DFT results

Task: estimate the r²SCAN+rVV10 with HSE06 band edges result for the Sr2Ge (100) (Pnma)/CuGaS2 (103) (I-42d) interface.
Answer: valence band offset of Sr2Ge with respect to CuGaS2 0.534 eV and conduction band offset of Sr2Ge with respect to CuGaS2 -0.866 eV

Task: estimate the r²SCAN+rVV10 with HSE06 band edges result for the NaMgF3 (001) (Pnma)/GdScO3 (100) (Pnma) interface (remark: 4f levels left out).
Answer: valence band offset of NaMgF3 with respect to GdScO3 -3.69 eV and conduction band offset of NaMgF3 with respect to GdScO3 -0.368 eV